Simulation summary

HSE06 run on ZnInPS (space group Pmn21) finished: atomic volume = 22.9 A^3/atom
r2SCAN+rVV10 run on tetragonal CaWO4 finished: formation energy from the elements = -2.91 eV/atom; vs experiment: formation enthalpy = -2.8418 eV/atom (scheelite, 298 K)
r2SCAN+rVV10 run on Zr2BBr2 (space group R-3m) finished: total magnetic moment per atom = 0.00 Bohr magnetons per atom
r2SCAN run on Sr2H3Br (space group P-3m1) (remark: without LO-TO splitting) finished: maximum zone-center phonon frequency (no LO-TO splitting) = 1015 cm^-1
a learned potential, quasi-harmonic to first order, on a structure that the potential relaxed and DFT didn't run on LiDyPdBi (space group F-43m) finished: mean linear thermal expansivity at room temperature calculated with a machine-learned force field (MLFF) = 24.4 ppm/K, thermodynamic Grüneisen parameter at room temperature computed with a machine-learned interatomic potential = 2.61, thermal pressure coefficient at room temperature from a machine-learning potential = 5.14 MPa/K, linear thermal expansion coefficient along the a axis at room temperature from a machine-learning potential = 24.4 ppm/K, MLIP-predicted axial thermal expansion coefficient α_b at room temperature = 24.4 ppm/K, axial thermal expansivity (1/c)(dc/dT) at room temperature from an ML potential = 24.4 ppm/K
r2SCAN run on Pt6ZnGa (space group Fm-3m) finished: formation energy from the elements = -0.42 eV/atom
r2SCAN run on KTbTl4Pb2 (space group P4/mmm) (remark: 4f moments left out) finished: total magnetic moment per atom = 0.00 Bohr magnetons per atom
Boltzmann equation in r2SCAN run on Y2Th5O13 (space group R3m) finished: coherence fraction κ_C/(κ_P + κ_C) at room temperature from r2SCAN BTE calculations = 22 %, κ_l,avg (300 K, phonon BTE, r2SCAN) = 3.75 W/(m K), κ_L,max/κ_L,min (r2SCAN, 300 K) = 2.1, lattice thermal conductivity along the least conductive direction at room temperature (r2SCAN) = 2.14 W/(m K), mode-averaged phonon linewidth normalized by frequency at room temperature with the r2SCAN meta-GGA = 3.0 %
PBEsol run on CuPt-ordered In2SbAs (space group R3m) finished: PBEsol temperature derivative of pressure at constant volume and 300 K = 0.77 MPa/K
r2SCAN run on LiScMg2Sn2 (space group P-4m2) finished: electronic dielectric constant = 13.27
r2SCAN run on Y2CuSi3 (space group Imm2) finished: atomic volume = 18.7 A^3/atom
r2SCAN run on Cs2KTlF6 (space group Fm-3m) (remark: without LO-TO splitting) finished: maximum zone-center phonon frequency (no LO-TO splitting) = 476 cm^-1